Simulation summary

KCuSe (space group P63/mmc) by DFT (r2SCAN) -> total magnetic moment per atom 0.0 μB per atom
LuCl3 (space group C2/m) by r2SCAN+rVV10 -> static k value 5